Computed values

[HSE06] Co6NiGe in #187, under biaxial strain of +0.75% in the (0001) plane: calculated bandgap energy = 0.00 eV
[AM05] In8Cu2AuNi in #139: calculated bandgap energy = 0.00 eV